Zr2TaS5Te (space group Cm, no. 8) by rVV10 → heat of formation -1.3 eV per atom
RuSbAs(010) surface (space group P21/c, no. 14), 16.1 Å thin film by HSEsol → electron affinity (EA) 4.8 eV
Mg2Ir3Zn6, (100)-cut slab, thickness: approx. 9 Å, indexing: ordered cell, substitution: Cd for outermost Mg by LDA → density of states within about 0.2 eV of the Fermi energy 0.434 states/eV per atom
PbBiO2F (space group P21/m), Sn substituting for Pb, 1 in 6 by HSE06 (remark: doubtful: it includes the strain energy of another functional's geometry) → substitution energy -0.2 eV
LaCoBC (space group Cc, no. 9) by r²SCAN → E_mix (ref. LaCoC2 and LaCoB2, both Cc) -14.61 meV/atom
MgLaNi2Ga2 (space group P-3m1, no. 164) by PBEsol → density of states within about 0.4 eV of the Fermi energy 0.646 states/eV per atom
Ag2CuSnSe4 (space group I-42m, no. 121) by SevenNet-l3i5 (machine-learned potential) → mean atomic volume 26 A^3/atom
BaAu2SnSe3S (space group P1, no. 1) by r²SCAN → heat of formation -0.8 eV per atom
Sc3Ag2Ga4 (space group C2/m), (001) surface, 21.8 Å film by HSE06 → density of states within about 0.2 eV of the Fermi energy 0.364 states/eV per atom
Ca6RuO8 (space group Fm-3m, no. 225), Fe at the Ru position (FeRu), 1/4 substitution by r2SCAN+rVV10 → density of states within about 0.4 eV of the Fermi energy 0.157 states/eV per atom, spin polarisation near the Fermi level -99.95 %, total magnetization of the cell 12 μB, largest on-site spin moment 4.053 μB
low-pressure Mg3BN3, Te at the B position (TeB), 1/6 substitution by PBEsol → total magnetization of the cell 1 μB, largest on-site spin moment 0.166 μB
V5W3 (space group Cmmm) by HISS → bulk modulus K 256 GPa
CaPb2Te3, (010)-cut slab, thickness ≈ 10 Å, Ba substituted for the outermost Ca by WC → electron affinity (EA) 3.1 eV
Hf3Ti2Se8Te2, S at the Se position (SSe) (site 1 of 8) in a sheet, 1/16 substitution by r2SCAN+D3(BJ) → WF 5.2 eV
MgSc2Pd4Sn (space group R-3m, no. 166), neutral Sc antisite on the Pd site (ScPd) (next to 3 Mg, 6 Pd, 4 Sc and 1 Sn), 32-atom cell, chemical potentials of the pure elements by r²SCAN → formation energy E_f 1.8 eV
OsAl(110) surface (space group Pm-3m, no. 221), 8.5 Å thin film by HSEsol (remark: doubtful: it includes the strain energy of another functional's geometry) → E_surf 2.9 J m-2
double perovskite NaMgLaTeO6 by PBEsol → unit-cell parameter a 5.569 Å, b lattice parameter 5.535 Å, length of lattice vector c 7.850 Å
La2Pd6P(0001) surface (space group R-3m, no. 166), 5.7 Å thin film by rev-vdW-DF2 → density of states within about 0.2 eV of the Fermi energy 0.510 states/eV per atom
Ca5RhPd4(110) surface (space group P4/mmm, no. 123), 5.0 Å thin film by r2SCAN+SOC → computed bandgap energy 0.0 eV
InGa3BP5 (space group R3m), Al substituting for In, 1 in 7 by PBEsol → computed width of the largest electronic gap close to EF 0.282 eV, computed energy gap between occupied and unoccupied states 0.282 eV
HfZrO4 (space group P-4m2), under +1.2% of biaxial strain in the (001) plane by HSE06 → computed width of the largest electronic gap close to EF 5.708 eV, computed energy gap between occupied and unoccupied states 5.708 eV
ordered HgS0.6Se0.4 (space group C2, no. 5), Cl at the S position (ClS) (site 2 of 2), 16.7% Cl-doped by r²SCAN → computed energy gap between occupied and unoccupied states 0.000 eV
MgSn3O4, neutral Sn monovacancy (VSn) (site 1 of 2) in a sheet, supercell of 32 atoms by PBEsol (remark: doubtful) → electron affinity (EA) 4.6 eV
rhombohedral BiAlO3 (space group R3c, no. 161), Sb at the Bi position (SbBi), 12.5% Sb-doped by TPSSh → computed width of the largest electronic gap close to EF 3.554 eV, computed energy gap between occupied and unoccupied states 3.554 eV